Simulation summary

At the DFT (r2SCAN) level, C1 Cu1 N1 Te1 (P6$_{3}$mc) shows a lowest photon energy hν with α ≥ 10 μm⁻¹ of 3.035 eV, a reflectance at 589 nm of 19.74 %, a n at 589 nm of 2.579, an extinction coefficient at 589 nm of 0.214, a n at 193 nm of 1.935 and an extinction coefficient at 193 nm of 1.028.
At the r²SCAN+rVV10 level, Co2 Cu3 (R$\bar{3}$m) (remark: doubtful: it includes the strain energy of another functional's geometry) shows a formation enthalpy of 0.0 eV atom⁻¹.
At the PBEsol+D3(BJ) level, Cu2 Li1 Mg3 (P4/mmm) (at the lattice parameters of Mg$_{3}$LiAg$_{2}$) shows a density of states within about 0.2 eV of the Fermi energy of 0.364 states/eV per atom.
At the r²SCAN+D3(BJ) level, Pt3 Se6 Te2 V1 (P3m1) ([11$\bar{2}$0] axis strained uniaxially by -1%) shows a net magnetic moment μ of 0.1 Bohr magnetons per atom.
According to DFT (r2SCAN), Au7 Ni1 Pd1 (P$\bar{3}$1m) has a mass density of 17.23 g/cc, an average nearest-neighbor distance of 2.786 Å, an a of 4.990 Å, a c-axis lattice parameter of 13.80 Å and an average distance from the Ni site to its 12 nearest neighbors of 2.796 Å.
At the PET-MAD-S 1.6+D3(BJ) (machine-learned potential) level, F4 H1 Li5 (R$\bar{3}$m) shows a volume of 8 Å³/atom.
At the WC level, α′-CoFe ((110) biaxial strain, ε = +4.5%) shows a density of states within about 0.2 eV of the Fermi energy of 0.771 states/eV per atom, a Fermi velocity averaged over the Fermi surface of 3.763 10⁵ m/s, a near-E$_{F}$ spin polarization of -60.50 % and a largest local spin magnetic moment μ$_{spin}$ of 2.791 μ_B. Experimentally, unstrained CoFe (Pm-3m) has an ordered moment of 2.9 μB (for Fe, ordered alloy, neutron diffraction and magnetometer).
At the PBEsol+U level, F1 Mn1 N1 (Pmn2$_{1}$) (at p = 2 GPa) shows a net magnetic moment μ of 0.0 Bohr magnetons per atom.
According to r²SCAN+SOC, C4 Mo1 Ta3 (I4/mmm) has a formation enthalpy of -0.5 eV atom⁻¹.
At the DFT-PBEsol level, Ir1 La1 Si2 (Cmcm) (remark: without LO-TO splitting) shows a highest Γ-point phonon frequency of 390 cm⁻¹.
At the SCC-DFTB+LJ (tight binding) level, C$_{16}$H$_{12}$S$_{2}$ (P2$_{1}$) (remark: doubtful) shows a hole eff. mass (directional harmonic avg.) of 6.243 m_0.
According to AM05, Mg2 N4 V1 Zr1 (P2/m) (remark: doubtful: it includes the strain energy of another functional's geometry) has a formation enthalpy of -1.3 eV atom⁻¹.
At the DFT (r2SCAN) level, Cd7 Hg1 S7 Se1 (R3m) ([0001] axis strained uniaxially by -1%) shows an E$_{strained}$ − E$_{unstrained}$ of 0.623 meV atom⁻¹ and a σ$_{uniaxial}$ (tensile > 0) of -0.649 GPa.
At the DFT-PBEsol level, Cs2 I6 Th1 (Fm$\bar{3}$m) (remark: without LO-TO splitting) shows a highest Γ-point phonon frequency of 151 cm⁻¹.
At the hybrid DFT (HSE06) level, S2 Se2 Ti1 V1 (P$\bar{3}$m1) (at the lattice parameters of HfVS$_{2}$Se$_{2}$) shows a largest local spin magnetic moment μ$_{spin}$ of 1.427 μ_B.
According to vdW-DF-cx, Mo1 Se4 Ti1 (Cmm2) has a density of states within about 0.2 eV of the Fermi energy of 0.674 states/eV per atom.